Q: What does r2SCAN give for HgNa4Sb2 (R-3m)?
A: The formation energy is -0.48 eV/atom.